Simulation summary

crystal, case, functional, remark, "substitution energy (Sn taken from solid α-Sn, Ni returned to ferromagnetic solid Ni) [eV]"
substitutional Sn at the Ni site 0.3 Å below the Ni/Si-terminated NiSi(111) surface, "lattice constants ordered b < a < c, tin displaced from the site upon relaxation", BEEF-vdW on rescaled rev-vdW-DF2 geometries, "the same calculation in rev-vdW-DF2 missed its lab check on pure metals; metastable, as the impurity lies lower away from the site", 0.68